DFT results

[r2SCAN+rVV10] P21/c monoclinic phase of Hf₀.₅Zr₀.₅O₂ with Ti dopants occupying 6.25% of cation sites, εxx = εyy = -1% referred to the polar phase's (001) plane, this phase's own lowest-energy orientation, one SQS realization, Hf₁₅Zr₁₅Ti₂O₆₄ (remark: not checked against measurements): energy above the polar Pca2_1 film = -35.6 meV per formula unit